Calculations on urusovite CuAlO(AsO₄) with r2SCAN yield a valence-band separation E_v1 − E_v2 within the VBM spin channel of 0.00 eV.